Simulation summary

amorphous In-Zn-O with In:Zn = 1:2, Zn atom (bonded to 4 O; 3.95 Å from the defect) at an O vacancy (charge +2; the missing O was bonded to 4 Zn; nearest metals Zn at 2.0 Å, Zn at 2.1 Å, Zn at 2.3 Å, Zn at 2.5 Å and Zn at 3.5 Å)
functional: LAK on r2SCAN geometries
remark: such values missed their lab check; a learned potential made the glass; includes a lasting rearrangement of the glass
nuclear quadrupole coupling constant C_Q of ⁶⁷Zn: 22.5 MHz

amorphous Ga-Zn-O with Ga:Zn = 1:1, Zn atom (bonded to 4 O; 3.53 Å from the defect) at an O vacancy (charge 0; the missing O was bonded to 1 Ga and 2 Zn; nearest metals Ga at 1.5 Å, Zn at 1.6 Å, Zn at 1.7 Å, Zn at 3.5 Å and Zn at 3.6 Å)
functional: r²SCAN
remark: such values missed their lab check; a learned potential made the glass
nuclear quadrupole coupling constant C_Q of ⁶⁷Zn: 29.0 MHz
asymmetry parameter of the nuclear quadrupole interaction: 0.69